formula, symmetry, theory, bare plasma frequency ω_pl [eV], "v_F,rms [×10⁵ m/s]", resistivity–mean free path product (ρλ) [×10⁻¹⁶ Ω m²], minimum unscreened plasma frequency [eV], maximum plasma frequency [eV], resistivity–mean free path product along the best axis [×10⁻¹⁶ Ω m²]
tetragonal YAu8Al4, "I4/mmm, #139", r2SCAN meta-GGA, 5.09, 7.00, 14.3, 4.62, 5.92, 11.1